Simulation summary

Within HSE, Cd₂ZnS₃ (space group #44) is found to have a p-type Fermi surface complexity factor calculated with the HSE06 hybrid functional of 1.4, a minimum effective mass of holes over all directions at the HSE06 level of 0.49 m0, a HSE06 hole effective mass along the heaviest direction of 1.60 m0, a min[E_VB1(k) − E_VB2(k)] for the top two valence bands near the VBM (HSE06) of 0.02 eV, an assured hole Fermi surface complexity factor (HSE06) of 1.4 and an assured hole DOS mass mdh calculated with the HSE06 hybrid functional of 1.03 m0.